Calculated properties

an isolated pair of neutral Lu and Ta atoms, lowest electronic state found, relative to the separate atoms
functional: scalar-relativistic PBE0
remark: not checked against measurements; lacks spin-orbit coupling, which matters here
pair interaction energy at an interatomic distance of 1.1 Å: 153.8 eV
pair interaction energy at an interatomic distance of 1.2 Å: 94.98 eV
pair interaction energy at an interatomic distance of 1.3 Å: 59.47 eV
pair interaction energy at an interatomic distance of 1.4 Å: 36.92 eV
pair interaction energy at an interatomic distance of 1.5 Å: 22.37 eV
pair interaction energy at an interatomic distance of 1.6 Å: 13.23 eV

an isolated pair of neutral Os and Hg atoms, lowest electronic state found, relative to the separate atoms
functional: scalar-relativistic MP2
remark: not checked against measurements; lacks spin-orbit coupling, which matters here
pair interaction energy at an interatomic distance of 2.2 Å: 1.585 eV

free pair of neutral hafnium and thallium atoms, lowest electronic state found, relative to the separate atoms
functional: scalar-relativistic r²SCAN
remark: not checked against measurements; lacks spin-orbit coupling, which matters here
pair interaction energy at an interatomic distance of 2 Å: 4.544 eV
pair interaction energy at an interatomic distance of 2.2 Å: 1.170 eV
pair interaction energy at an interatomic distance of 2.4 Å: -0.461 eV
pair interaction energy at an interatomic distance of 2.6 Å: -1.180 eV

free pair of neutral lanthanum and lead atoms, lowest electronic state found, relative to the separate atoms
functional: scalar-relativistic CCSD(T)
remark: not checked against measurements; lacks spin-orbit coupling, which matters here
pair interaction energy at an interatomic distance of 2.2 Å: 2.355 eV
pair interaction energy at an interatomic distance of 2.4 Å: -0.188 eV
pair interaction energy at an interatomic distance of 2.6 Å: -1.253 eV

an isolated pair of neutral Re and Os atoms, lowest electronic state found, relative to the separate atoms
functional: scalar-relativistic r²SCAN
remark: not checked against measurements; lacks spin-orbit coupling, which matters here
pair interaction energy at an interatomic distance of 1.1 Å: 169.9 eV
pair interaction energy at an interatomic distance of 1.2 Å: 101.3 eV
pair interaction energy at an interatomic distance of 1.3 Å: 58.82 eV
pair interaction energy at an interatomic distance of 1.4 Å: 32.73 eV
pair interaction energy at an interatomic distance of 1.5 Å: 16.80 eV
pair interaction energy at an interatomic distance of 1.6 Å: 7.211 eV

free pair of neutral tantalum and mercury atoms, lowest electronic state found, relative to the separate atoms
functional: scalar-relativistic Hartree-Fock
remark: not checked against measurements
pair interaction energy at an interatomic distance of 1 Å: 322.7 eV
pair interaction energy at an interatomic distance of 1.1 Å: 204.0 eV